First-principles data

## Cu₃Sc₂GaO₆ (space group P6₃22)
HSE06 hybrid DFT results
calculated band gap: 3.5 eV

## Cu₃Ga₃Te₄Se₂ (space group C2)
r2SCAN+rVV10 results
calculated band gap: 0.7 eV

## K₂TiAs₂ (space group Ibam)
r2SCAN meta-GGA results
calculated band gap: 0.6 eV

## Mg₂WO₅ (space group Cmcm)
HSE06 hybrid DFT results
calculated band gap: 3.9 eV

## Mn₂Ni₃Ga (space group I4/mmm)
r2SCAN meta-GGA results
calculated band gap: 0.0 eV

## NaSrSmO₃ (space group Imm2)
HSE06 hybrid DFT results
remark: 4f levels left out
calculated band gap: 5.0 eV

## ZrNbGa₄ (space group Pmc2₁)
r2SCAN meta-GGA results
calculated band gap: 0.0 eV

## KScSe₂ (space group P6₃/mmc)
r2SCAN meta-GGA results
calculated band gap: 1.8 eV